First-principles data

| Crystal | Case | Theory | Remark | Result |
|---|---|---|---|---|
| aqueous cleavage of the Ge-O bond of GeH2(GeH3)-OH (a cluster model of germanium) by water | 3 further explicit waters, in pure water, associative path | PBE0-D3(BJ)/SMD//B3LYP-D4 | this method missed its lab check; the change with temperature is unreliable | base-10 logarithm of the per-bond Eyring rate (s⁻¹) in neat water at 80 °C -2.8; base-10 logarithm of the per-bond Eyring rate (s⁻¹) in neat water at 160 °C -1.3 |
| HF-mediated Si–N bond scission in the SiCN model cluster SiF₃-NHCH₃ in water | 3 further explicit waters, etchant at 1 mol/L, associative path | LC-ωPBE-D3(BJ)/SMD//B3LYP-D4 | this method missed its lab check; the change with temperature is unreliable; ωB97M-V's Si-N barriers are far below those from measured etch rates | log₁₀(k_TST/s⁻¹) per bond (80 °C, [etchant] = 1 M) 0.8 |
| the aqueous cleavage of the In-O bond of InF2(H2O)-OIn(OH)2(H2O) (a cluster model of In2O3) by acid hydrolysis with H3O⁺ | 3 further explicit waters, etchant at 1 mol/L, hydrolysis | ωB97M-V/C-PCM//B3LYP-D4 | this method missed its lab check; the change with temperature is unreliable; the metal has fewer neighbors than in many solids, so may react far more easily than its film; the metal may hold too few waters; ωB97M-V's barriers on metals are below measured ones; forms with a further bridge, which can be much lower, were left out | log₁₀(k_TST/s⁻¹) per bond (80 °C, [etchant] = 1 M) 4.9; log₁₀(k_TST/s⁻¹) per bond (160 °C, [etchant] = 1 M) 6.2 |
| aqueous peracetic acid oxidation of Si–H in Si(SiH₃)(OH)₂-H with HF present, a cluster model of Si | 3 further explicit waters, etchant at 1 mol/L, its parts already together, multistep oxidation | ωB97M-V/C-PCM//B3LYP-D4 | this method missed its lab check; the change with temperature is unreliable | log₁₀(k_TST/s⁻¹) per bond (80 °C, [preassociated etchant] = 1 M) -4.9 |
| Si–C bond cleavage by HF in the low-k organosilicate cluster model Si(CH₃)(OH)₂-CH₃ in aqueous solution | 3 further explicit waters, etchant at 1 mol/L, dissociative path | LC-ωPBE-D3(BJ)/SMD//B3LYP-D4 | this method missed its lab check; the change with temperature is unreliable | log₁₀(k_TST/s⁻¹) per bond (80 °C, [etchant] = 1 M) -13.4 |
| Si–N bond cleavage by F⁻ in the silicon nitride cluster model SiF₃-NHSi(OH)₃ in aqueous solution | 3 further explicit waters, etchant at 1 mol/L, associative path | LC-ωPBE-D3(BJ)/SMD//B3LYP-D4 | this method missed its lab check; the change with temperature is unreliable; ωB97M-V's Si-N barriers are far below those from measured etch rates | log₁₀(k_TST/s⁻¹) per bond (80 °C, [etchant] = 1 M) 5.7 |
| the aqueous oxidation of the Si-Si bond of Si(SiH3)F2-SiH3 (a cluster model of silicon) by H2O2 | 1 further explicit water, etchant at 1 mol/L, multistep oxidation | r2SCAN-D4/SMD//B3LYP-D4 | this method missed its lab check; the change with temperature is unreliable | log₁₀(k_TST/s⁻¹) per bond (80 °C, [etchant] = 1 M) -2.4 |
| OH⁻ attack on the Ge-Ge bond of Ge(OGeH₃)₂(GeH₃)-GeH₃ in aqueous solution (cluster model of native-oxide-covered germanium) | 3 further explicit waters, etchant at 1 mol/L, associative path | PBE0-D3(BJ)/SMD//B3LYP-D4 | this method missed its lab check; the change with temperature is unreliable; ωB97M-V's barriers for Ge and SiGe are far above those from measured etch rates | log₁₀(k_TST/s⁻¹) per bond (80 °C, [etchant] = 1 M) 0.5 |
| aqueous-phase reaction of NH₂O⁻ with the hydrogen-terminated Si10 cage that cleaves the Si(OH)-Si bond at a corner representing the (111) surface | 3 further explicit waters, etchant at 1 mol/L, associative path | ωB97M-V/C-PCM//B3LYP-D4 | this method missed its lab check; the change with temperature is unreliable | log₁₀(k_TST/s⁻¹) per bond (80 °C, [etchant] = 1 M) 6.5 |
| H₃O⁺-assisted hydrolysis of Hf(OH)₃–OHf(OH)₃ (a cluster mimicking HfO₂) at the Hf–O bond in water | 6 further explicit waters, etchant at 1 mol/L, hydrolysis | PBE0-D3(BJ)/SMD//B3LYP-D4 | this method missed its lab check; the change with temperature is unreliable; the metal has fewer neighbors than in many solids, so may react far more easily than its film; the metal may hold too few waters; ωB97M-V's barriers on metals are below measured ones; forms with a further bridge, which can be much lower, were left out | log₁₀(k_TST/s⁻¹) per bond (80 °C, [etchant] = 1 M) 3.4; log₁₀(k_TST/s⁻¹) per bond (160 °C, [etchant] = 1 M) 5.1 |
| the aqueous cleavage of the Ti-O bond of Ti(OH)3-OTi(OH)3 (a cluster model of TiO2) by water | 2 further explicit waters, in pure water, hydrolysis | r2SCAN-D4/SMD//B3LYP-D4 | this method missed its lab check; the change with temperature is unreliable; the metal has fewer neighbors than in many solids, so may react far more easily than its film; the metal may hold too few waters; ωB97M-V's barriers on metals are below measured ones; forms with a further bridge, which can be much lower, were left out | base-10 logarithm of the per-bond Eyring rate (s⁻¹) in neat water at 80 °C 6.3; base-10 logarithm of the per-bond Eyring rate (s⁻¹) in neat water at 160 °C 5.8 |
| reaction SiH(SiH₃)₂-SiH₃ + OH⁻ (Si-Si cleavage, aqueous, Si cluster model) | no further explicit waters, etchant at 1 mol/L, associative path | PBE0-D3(BJ)/SMD//B3LYP-D4 | this method missed its lab check; the change with temperature is unreliable; with so few waters the barrier may be far off | log₁₀(k_TST/s⁻¹) per bond (80 °C, [etchant] = 1 M) 6.9 |
| HF-mediated Mo–O bond scission in the MoO₃ model cluster MoO₂(OH)-OMoO₂OH in water | no further explicit waters, etchant at 1 mol/L, a path on which the metal first binds the new group | PBE0-D3(BJ)/SMD//B3LYP-D4 | this method missed its lab check; the change with temperature is unreliable; the metal has fewer neighbors than in many solids, so may react far more easily than its film; the metal may hold too few waters; ωB97M-V's barriers on metals are below measured ones; forms with a further bridge, which can be much lower, were left out | log₁₀(k_TST/s⁻¹) per bond (80 °C, [etchant] = 1 M) 5.8 |
| cleavage of the Si–Br bond in the SiH₂(SiH₃)–Br cluster model of halogen-etched silicon by HF₂⁻ in aqueous solution | 3 further explicit waters, etchant at 1 mol/L, associative path | LC-ωPBE-D3(BJ)/SMD//B3LYP-D4 | this method missed its lab check; the change with temperature is unreliable; rough, as its top isn't a saddle | log₁₀(k_TST/s⁻¹) per bond (80 °C, [etchant] = 1 M) 7.4 |
| the aqueous cleavage of the Ge-Si bond of GeH(SiH3)(OH)-SiH3 (a cluster model of SiGe) by F⁻ with NH4⁺ | 3 further explicit waters, etchant at 1 mol/L, its parts already together, direct path with no adduct | PBE0-D3(BJ)/SMD//B3LYP-D4 | this method missed its lab check; the change with temperature is unreliable; rough, as its top isn't a saddle; ωB97M-V's barriers for Ge and SiGe are far above those from measured etch rates | log₁₀(k_TST/s⁻¹) per bond (80 °C, [preassociated etchant] = 1 M) -8.7 |
| the aqueous cleavage of the Si-O bond of Si(CH2Cl)(CH3)2-OSiH3 (a cluster model of a silylated oxide or low-k film) by acid hydrolysis with H3O⁺ | 3 further explicit waters, etchant at 1 mol/L, direct path with no adduct | r2SCAN-D4/SMD//B3LYP-D4 | this method missed its lab check; the change with temperature is unreliable; probably too high, as the hydronium must stay beside the bond | log₁₀(k_TST/s⁻¹) per bond (80 °C, [etchant] = 1 M) -3.6; log₁₀(k_TST/s⁻¹) per bond (160 °C, [etchant] = 1 M) -2.0 |
| H₃PO₄-mediated Si–N bond scission in the SiCN model cluster SiF₃-N(CH₃)SiH₃ in water | 3 further explicit waters, etchant at 1 mol/L, associative path | LC-ωPBE-D3(BJ)/SMD//B3LYP-D4 | this method missed its lab check; the change with temperature is unreliable; rough, as its top isn't a saddle; ωB97M-V's Si-N barriers are far below those from measured etch rates | log₁₀(k_TST/s⁻¹) per bond (80 °C, [etchant] = 1 M) 5.5; log₁₀(k_TST/s⁻¹) per bond (160 °C, [etchant] = 1 M) 5.0 |
| HF-mediated Ga–As bond scission in the GaAs model cluster Ga(OH)₂(H₂O)-AsH₂ in water | 6 further explicit waters, etchant at 1 mol/L, a path on which the metal first binds the new group | LC-ωPBE-D3(BJ)/SMD//B3LYP-D4 | this method missed its lab check; the change with temperature is unreliable; the metal has fewer neighbors than in many solids, so may react far more easily than its film; the metal may hold too few waters; ωB97M-V's barriers on metals are below measured ones | log₁₀(k_TST/s⁻¹) per bond (80 °C, [etchant] = 1 M) 4.2 |
| the aqueous cleavage of the Ge-O bond of Ge(OGeH3)2(OH)-OGeH3 (a cluster model of GeO2) by F⁻ | 3 further explicit waters, etchant at 1 mol/L, associative path | LC-ωPBE-D3(BJ)/SMD//B3LYP-D4 | this method missed its lab check; the change with temperature is unreliable | log₁₀(k_TST/s⁻¹) per bond (80 °C, [etchant] = 1 M) -1.2 |
| aqueous cleavage of the Si-O bond of Si(C(CH3)3)(CH3)2-OSiH3 (a cluster model of a silylated oxide or low-k film) by F⁻ | 3 further explicit waters, etchant at 1 mol/L, associative path | PBE0-D3(BJ)/SMD//B3LYP-D4 | this method missed its lab check; the change with temperature is unreliable | log₁₀(k_TST/s⁻¹) per bond (80 °C, [etchant] = 1 M) -6.1 |
| bond-breaking attack by aqueous HF, with H₃O⁺ present, on the Zr–O bond of the Zr-silicate model cluster ZrF₃–OSi(OH)₃ | 3 further explicit waters, etchant at 1 mol/L, its parts already together, a path on which the metal first binds the new group | LC-ωPBE-D3(BJ)/SMD//B3LYP-D4 | this method missed its lab check; the change with temperature is unreliable; the metal has fewer neighbors than in many solids, so may react far more easily than its film; the metal may hold too few waters; ωB97M-V's barriers on metals are below measured ones; forms with a further bridge, which can be much lower, were left out | log₁₀(k_TST/s⁻¹) per bond (80 °C, [preassociated etchant] = 1 M) 7.6 |
| Si–N bond-breaking reaction between H₂F₃⁻ and a cluster mimicking silicon nitride (Si(NHSiH₃)₂(NH₂)-NH₂) under aqueous conditions | 3 further explicit waters, etchant at 1 mol/L, associative path | ωB97M-V/C-PCM//B3LYP-D4 | this method missed its lab check; the change with temperature is unreliable; another path, with a much lower barrier, may be taken instead; a deeper minimum may come first, from which it would be higher; ωB97M-V's Si-N barriers are far below those from measured etch rates | log₁₀(k_TST/s⁻¹) per bond (80 °C, [etchant] = 1 M) 6.5 |
| the aqueous cleavage of the Ti-N bond of TiF3-NH2 (a cluster model of the oxidised surface of a nitride of Ti) by acid hydrolysis with H3O⁺ | 3 further explicit waters, etchant at 1 mol/L, hydrolysis | LC-ωPBE-D3(BJ)/SMD//B3LYP-D4 | this method missed its lab check; the change with temperature is unreliable; the metal has fewer neighbors than in many solids, so may react far more easily than its film; the metal may hold too few waters; ωB97M-V's barriers on metals are below measured ones | log₁₀(k_TST/s⁻¹) per bond (80 °C, [etchant] = 1 M) 2.8; log₁₀(k_TST/s⁻¹) per bond (160 °C, [etchant] = 1 M) 4.9 |
| aqueous oxidation of the Si-Si bond of SiH-Si at a corner of a ten-atom cage cut from silicon and capped with H, as on a (111) face (a cluster model of silicon) by H2O2 with F⁻ | 3 further explicit waters, etchant at 1 mol/L, its parts already together, multistep oxidation | PBE0-D3(BJ)/SMD//B3LYP-D4 | this method missed its lab check; the change with temperature is unreliable | log₁₀(k_TST/s⁻¹) per bond (80 °C, [preassociated etchant] = 1 M) -2.7 |
| aqueous oxidation of the Si-Ge bond of Si(OH)2-Ge on an edge of a ten-atom cage cut from silicon and capped with H, as on a (100) face, with Si elsewhere (a cluster model of SiGe) by peracetic acid | 3 further explicit waters, etchant at 1 mol/L, multistep oxidation | LC-ωPBE-D3(BJ)/SMD//B3LYP-D4 | this method missed its lab check; the change with temperature is unreliable; ωB97M-V's barriers for Ge and SiGe are far above those from measured etch rates | log₁₀(k_TST/s⁻¹) per bond (80 °C, [etchant] = 1 M) -1.7 |
| the aqueous cleavage of the Si-N bond of Si(NHSiH3)2(NH2)-NHSiH3 (a cluster model of silicon nitride) by HF | 3 further explicit waters, etchant at 1 mol/L, associative path | ωB97M-V/C-PCM//B3LYP-D4 | this method missed its lab check; the change with temperature is unreliable; probably overstates the barrier, as another protonated group would leave first; ωB97M-V's Si-N barriers are far below those from measured etch rates | log₁₀(k_TST/s⁻¹) per bond (80 °C, [etchant] = 1 M) 0.9 |
| aqueous cleavage of the Si-N bond of SiCl(OH)2-NHSiH3 (a cluster model of nitride with leftover Cl) by F⁻ | 3 further explicit waters, etchant at 1 mol/L, associative path | LC-ωPBE-D3(BJ)/SMD//B3LYP-D4 | this method missed its lab check; ωB97M-V's Si-N barriers are far below those from measured etch rates | log₁₀(k_TST/s⁻¹) per bond (25 °C, [etchant] = 1 M) -0.3 |
| aqueous Si–Si bond cleavage in SiH₂(OH)-SiH₃ (a cluster model of silicon) by H2O with the assistance of NH₃ | 3 further explicit waters, etchant at 1 mol/L, associative path | DLPNO-CCSD(T)/CBS//B3LYP-D4 plus ωB97M-V/SMD solvation | this method missed its lab check; the change with temperature is unreliable | log₁₀(k_TST/s⁻¹) per bond (80 °C, [etchant] = 1 M) 2.0 |
| Si-Ge bond breaking by H2O, with assistance from NH₃, in the water-solvated Si(GeH₃)₃-GeH₃ cluster model of SiGe | 3 further explicit waters, etchant at 1 mol/L, associative path | LC-ωPBE-D3(BJ)/SMD//B3LYP-D4 | this method missed its lab check; the change with temperature is unreliable; ωB97M-V's barriers for Ge and SiGe are far above those from measured etch rates | log₁₀(k_TST/s⁻¹) per bond (80 °C, [etchant] = 1 M) -4.1 |
| the aqueous cleavage of the Si-O bond of Si(OSiH3)(CH3)2-OSiH3 (a cluster model of a low-k organosilicate) by HF2⁻ with NH4⁺ | 3 further explicit waters, etchant at 1 mol/L, its parts already together, associative path | ωB97M-V/C-PCM//B3LYP-D4 | this method missed its lab check; the change with temperature is unreliable | log₁₀(k_TST/s⁻¹) per bond (80 °C, [preassociated etchant] = 1 M) -1.6 |
| hydrolysis of the Si–F bond in Si(SiH₃)₃–F (a cluster model of halogen-etched silicon) in aqueous solution | 4 further explicit waters, in pure water, associative path | PBE0-D3(BJ)/SMD//B3LYP-D4 | this method missed its lab check; the change with temperature is unreliable | base-10 logarithm of the per-bond Eyring rate (s⁻¹) in neat water at 80 °C 0.1; base-10 logarithm of the per-bond Eyring rate (s⁻¹) in neat water at 160 °C 0.6 |
| oxidation by aqueous H₂O₂ plus F⁻ anion of the Si-Si back bond of SiHF-Si on an edge of an H-capped Si10 cluster ((100) model) | 3 further explicit waters, etchant at 1 mol/L, its parts already together, multistep oxidation | PBE0-D3(BJ)/SMD//B3LYP-D4 | this method missed its lab check; the change with temperature is unreliable; B3LYP-D4 and ωB97M-V disagree, so the saddle may be misplaced | log₁₀(k_TST/s⁻¹) per bond (80 °C, [preassociated etchant] = 1 M) 2.8 |